DFT results

r2SCAN meta-GGA run on ZnAuCu2Y4 [R-3m, rhombohedral] finished: average Bader charge of Y = 1.56 e, average Bader charge of Cu = -1.39 e, average Bader charge of Au = -2.08 e, average Bader charge of Zn = -1.39 e
r2SCAN+rVV10 run on Hg3RbBr7 [C2/m, monoclinic] finished: average Bader charge of Rb = 0.87 e, average Bader charge of Hg = 0.72 e, average Bader charge of Br = -0.43 e
r2SCAN+rVV10 run on C7H9NO2 [P-1, triclinic] finished: average Bader charge of C = 0.29 e, average Bader charge of H = 0.19 e, average Bader charge of O = -1.19 e, average Bader charge of N = -1.34 e
r2SCAN+rVV10 run on CdS6I2 [C2/m, monoclinic] finished: average Bader charge of Cd = 0.92 e, average Bader charge of S = -0.01 e, average Bader charge of I = -0.44 e
r2SCAN meta-GGA run on Ag6RhF8 [R-3m] finished: average Bader charge of Ag = 0.61 e, average Bader charge of Rh = 1.71 e, average Bader charge of F = -0.67 e
r2SCAN meta-GGA run on beta-Ti4Bi2O11 finished: average Bader charge of Bi = 1.98 e, average Bader charge of Ti = 2.35 e, average Bader charge of O = -1.22 e
r2SCAN meta-GGA run on GaRh6V [P4/mmm, tetragonal] finished: average Bader charge of V = 1.32 e, average Bader charge of Rh = -0.33 e, average Bader charge of Ga = 0.65 e
r2SCAN+rVV10 run on CeCmBr6 [Amm2, orthorhombic] finished: average Bader charge of Ce = 1.96 e, average Bader charge of Cm = 1.95 e, average Bader charge of Br = -0.65 e
r2SCAN meta-GGA run on ReEuN3 [C2/c, monoclinic] finished: average Bader charge of Eu = 1.72 e, average Bader charge of Re = 2.24 e, average Bader charge of N = -1.32 e
r2SCAN meta-GGA run on La3Ni2Ga4 [C2/m] finished: average Bader charge of La = 1.39 e, average Bader charge of Ni = -0.79 e, average Bader charge of Ga = -0.65 e
r2SCAN+U run on Fe5CaO7 [P2_1/m, monoclinic] finished: average Bader charge of Ca = 1.57 e, average Bader charge of Fe = 1.60 e, average Bader charge of O = -1.37 e
r2SCAN meta-GGA run on SnPtMgLi [F-43m, cubic] finished: average Bader charge of Li = 0.85 e, average Bader charge of Mg = 1.59 e, average Bader charge of Pt = -2.27 e, average Bader charge of Sn = -0.18 e
r2SCAN meta-GGA run on GaNi4Ge [Pmc2_1, orthorhombic] finished: average Bader charge of Ni = -0.13 e, average Bader charge of Ga = 0.38 e, average Bader charge of Ge = 0.15 e
r2SCAN+rVV10 run on Cr2Te2BrCl [Pmm2] finished: average Bader charge of Cr = 1.18 e, average Bader charge of Te = -0.56 e, average Bader charge of Br = -0.57 e, average Bader charge of Cl = -0.66 e
r2SCAN meta-GGA run on PbAuY [F-43m, cubic] finished: average Bader charge of Y = 1.76 e, average Bader charge of Au = -1.44 e, average Bader charge of Pb = -0.32 e
r2SCAN meta-GGA run on Rh2MnTa [I4/mmm, tetragonal] finished: average Bader charge of Ta = 1.41 e, average Bader charge of Mn = 0.71 e, average Bader charge of Rh = -1.06 e
r2SCAN meta-GGA run on In3TaZr12 [P4/mmm, tetragonal] finished: average Bader charge of Zr = 0.52 e, average Bader charge of Ta = -1.80 e, average Bader charge of In = -1.50 e
r2SCAN+rVV10 run on GaK2I5 [I4mm, tetragonal] finished: average Bader charge of K = 0.87 e, average Bader charge of Ga = 1.05 e, average Bader charge of I = -0.56 e
r2SCAN meta-GGA run on Ni9SbAs2 [P4/mmm, tetragonal] finished: average Bader charge of Ni = 0.01 e, average Bader charge of Sb = 0.31 e, average Bader charge of As = -0.21 e
r2SCAN meta-GGA run on CuZr2GeSi3 [Cmcm, orthorhombic] finished: average Bader charge of Zr = 1.48 e, average Bader charge of Cu = -0.29 e, average Bader charge of Ge = -0.63 e, average Bader charge of Si = -0.68 e
r2SCAN+rVV10 run on C14H8CuN4S2 [C2/c, monoclinic] finished: average Bader charge of Cu = 1.18 e, average Bader charge of C = 0.22 e, average Bader charge of N = -1.36 e, average Bader charge of H = 0.10 e, average Bader charge of S = 0.19 e
r2SCAN meta-GGA run on Zr2AgNaF11 [P-1, triclinic] finished: average Bader charge of Na = 0.92 e, average Bader charge of Ag = 1.37 e, average Bader charge of Zr = 2.90 e, average Bader charge of F = -0.73 e
r2SCAN meta-GGA run on Be2Gd2GeSi [P-6m2, hexagonal] finished: average Bader charge of Gd = 1.48 e, average Bader charge of Be = 1.22 e, average Bader charge of Ge = -2.66 e, average Bader charge of Si = -2.72 e
r2SCAN meta-GGA run on Ca6Mg3Ag [P21/m] finished: average Bader charge of Ca = 1.16 e, average Bader charge of Mg = -1.59 e, average Bader charge of Ag = -2.21 e